Simulation summary

Formula	Space group	Case	Method	Remark	Fermi contact hyperfine parameter a of ¹¹⁵In [MHz]	Axial hyperfine parameter b for indium-115 (with A∥ = a + 2b) [MHz]
bixbyite In2O3	Ia-3	Fe on In's site, charge +2, spin 3/2, on the In site with 6 O at a mean 2.18 Å, about S6 symmetry, nucleus: In with 6 O at 2.10 to 2.33 Å, 3.33 Å from the atom with the most spin, mean of 6 alike	DD-PBE0 on HSE06 geometries	the isotropic part lacks core polarization	17.8	1.79